{"compound": "LaPtAu₂", "space_group": "C2/c, monoclinic", "method": "r²SCAN", "ΔH_f [eV atom⁻¹]": -0.9}
{"compound": "Hf₂NbTe", "space_group": "P4/mmm, tetragonal", "method": "r²SCAN", "imaginary part of the interband dielectric function at 0.5 eV": 35, "imaginary part of the interband dielectric function at 0.75 eV": 34, "imaginary part of the interband dielectric function at 1 eV": 37, "imaginary part of the interband dielectric function at 1.25 eV": 37, "imaginary part of the interband dielectric function at 1.5 eV": 29, "imaginary part of the interband dielectric function at 2 eV": 21}